DFT results

triclinic C10H16N2O9S3 in P-1 by r²SCAN+rVV10 → heat of formation -0.48 eV/atom
tetragonal ScZr2Cu3 in P4/mmm by r2SCAN meta-GGA → heat of formation -0.16 eV/atom